| compound | space group | system | functional | result |
|---|---|---|---|---|
| hexagonal Co₁₁Tm₃B₄ | P6/mmm | - | DFT (r2SCAN) | field gradient Vzz (B) -0.31 ×10²¹ V/m²; field gradient's asymmetry (B) 0.12; quadrupole coupling size (B) 0.303 MHz; highest NQR line (B) 0.152 MHz |
| rhombohedral IrMg₃O₆ | R-3 | neutral iridium-site vacancy (VIr), under Ir-rich growth conditions, 3a site at x = 0, y = 0, z = 0 | DFT (r2SCAN) | unrelaxed formation energy 11.58 eV |
| La2Ni3IrSn4 | P-4m2 | - | DFT (r2SCAN) | quadrupole coupling size (Ir) 196 MHz; highest NQR line (Ir) 98.1 MHz |
| YbPO4 | I41/amd | - | DFT (r2SCAN) | net magnetic moment 0.2 μB per atom |